DFT results

BaAgGa<sub>6</sub> in P4/mmm, no. 123 / DFT (r2SCAN) / rigidity modulus 30 GPa / E 77 GPa
Y3SiN in Cmcm / DFT (r2SCAN) / rigidity modulus 59 GPa / E 147 GPa
Sc<sub>2</sub>Pd in Fd-3m, no. 227 / r2SCAN+rVV10 / rigidity modulus 35 GPa / E 93 GPa
NaSn<sub>3</sub>Se<sub>4</sub> in Cmmm, no. 65 / r2SCAN+rVV10 / rigidity modulus 25 GPa / E 64 GPa